DFT results

Q: What does optB88-vdW//rev-vdW-DF2 give for RuO on the (0001) surface of ruthenium precovered with 23.6 boron atoms per nm² (1.02 nm² of surface per periodic cell) (remark: the same calculation in rev-vdW-DF2 missed its lab check on clean surfaces; the surface itself rearranges; the layer has a lower arrangement that the search missed; the search may have missed a lower arrangement of the layer)?
A: The E_f [reference phases: Ru(s), H₂O(g), H₂(g)] is -0.95 eV and the ΔΔE_ads vs. clean surface (positive = weaker binding) is -2.04 eV.

Task: estimate the rev-vdW-DF2 result for the Mo(OH)/Mo(110) adsorption system (remark: this method missed its lab check).
Answer: E_f [reference phases: Mo(s), H₂O(g), H₂(g)] 0.07 eV

Q: What does HISS give for N on O's site in amorphous InGaZnO4 (cooled at 270 K/ps) (at an O site originally bonded to Ga at 1.84 Å, Zn at 1.98 Å, Zn at 2.15 Å, In at 2.20 Å, Fermi level at the conduction band minimum, against ½N2 and ½O2) (remark: a learned potential made the glass; not checked against measurements, and a related check on crystals missed; one site in one model)?
A: The ΔEf (charge +1) is 6.80 eV and the ΔEf (charge -1) is 3.49 eV.

Q: What does optB88-vdW//rev-vdW-DF2 give for OH on the (111) surface of iridium precovered with 9.7 oxygen atoms per nm² (1.03 nm² of surface per periodic cell) (remark: the same calculation in rev-vdW-DF2 missed its lab check on clean surfaces; the layer rearranges into a higher form than its reference, and a lower one may exist; the search may have missed a lower arrangement of the layer)?
A: The formation energy relative to H₂O(g) and H₂(g) is 0.68 eV and the ΔΔE_ads vs. clean surface (positive = weaker binding) is 0.50 eV.

Task: estimate the r2SCAN+rVV10//rev-vdW-DF2 result for the CH₂CH₂OH/Rh(111) adsorption system (remark: the same calculation in rev-vdW-DF2 missed its lab check; the slab's lower magnetic state isn't used).
Answer: E_form (ref. CH₄(g), H₂O(g), H₂(g)) 1.38 eV